{"formula": "diamond cubic silicon", "case": "Cᵢ center, charge -1, spin 1/2, about Cs symmetry, nucleus: Si with 4 Si at 2.32 to 2.36 Å, 3.68 Å from the atom with the most spin, mean of 2 alike", "xc": "PBEsol on HSE06 geometries", "remark": "the isotropic part lacks core polarization", "isotropic part of the ²⁹Si hyperfine tensor [MHz]": -14.7, "²⁹Si anisotropic hyperfine parameter b (with A∥ = a + 2b) [MHz]": -2.25}